Simulation summary

At the harmonic transition-state theory on rev-vdW-DF2 level, the reaction Rh(C2H4)2(acac)* → Rh(CH3C(O)CHC(CH2)O)(C2H4)2* + H* on Rh(100) (acac: acetylacetonate) (remark: this method missed its lab check on barriers) shows a log10 of the forward rate constant in s⁻¹ at 200 °C of 8.1, a log10 of the forward rate constant in s⁻¹ at 300 °C of 8.9, a log10 of the forward rate constant in s⁻¹ at 400 °C of 9.5, a log10 of the site-normalized backward rate constant in s⁻¹ at unit coverages, 300 °C of 2.0 and a common logarithm of the reaction probability per molecule striking the surface from the gas at 300 °C of 0.0.
At the r2SCAN+rVV10 level, an antiparallel bilayer of CdI2-type ZnBr2 on SnS2 with its upper layer shifted 5/12 of the cell's long diagonal from AbC CbA stacking (AbC AcB at 1/3, sites lettered bottom first, anions capitalized, common strained lattice) (remark: not checked against measurements) shows an E_tot − E_tot(AbC AcB stacking) of 7.36 meV per unit cell, an interlayer separation measured between the facing planes of atoms of 3.263 Å and an electrostatic potential of the top vacuum region relative to the bottom one of 89.1 mV.